1. Cd2OTe [I-42d]: DFT-r2SCAN (remark: doubtful: the gap is so narrow that the bands may be crossed or inverted) calculated band gap 0.07 eV
2. InAlSeS [Pnma]: HSE12 calculated band gap 1.13 eV